Computed values

Compound	Symmetry	System	Theory	Remark	Result
Cs6OTe2	P-3m1	-	PBEsol+D4	-	average volume per atom 39.6 Å³ per atom
La₄SeS₃Cl₄	Pm	-	hybrid DFT (HSE06)	-	average volume per atom 24.2 Å³ per atom
ZrHfZn	I4mm	-	N12	-	C13 97.83 GPa; C33 128.0 GPa; C44 82.73 GPa; isotropic Poisson ratio (VRH) 0.316; polycrystalline longitudinal sound velocity 4.218 km s⁻¹; speed of sound (shear waves, polycrystal) 2.188 km s⁻¹
Cu₂Sn₂AsBiSb₂	C2	-	PET-MAD-S 1.6 (machine-learned potential)	-	ΔHf 0.08 eV/atom
Mn₂Ge	P6₃/mmc	+1% biaxial strain parallel to (0001), zero out-of-plane strain	DFT (PBEsol)	without LO-TO splitting	highest-frequency Γ mode without LO–TO splitting 291 cm⁻¹
Zr₂HfIn₃	P4/mmm	-	r²SCAN+SOC	-	calculated band gap Eg 0.00 eV
Cd₂Mn₂SeTe₃	P3m1	-	HSE03	not the ground state	calculated band gap Eg 1.25 eV
Ga3AlN3Sb	Cm	-	SCAN	-	calculated band gap Eg 0.00 eV
ScSeO₃Cl	P2₁/m	-	DFT (PBEsol)	-	ε(0) 11.0
PbCdSe₂	R3̄m	-1% strain applied along the [0001] axis	GW (G0W0@r²SCAN)	-	calculated lowest direct bandgap 1.311 eV
SrPd	Cmcm	-	r²SCAN+D3(BJ)	-	density of states within about 0.2 eV of the Fermi energy 0.228 states/eV per atom; mean Fermi speed 3.151 10⁵ m/s
Cs2Rb4OTe2	C2/m	-	DFT (r2SCAN)	-	average Rb nearest-neighbor distance 2.772 Å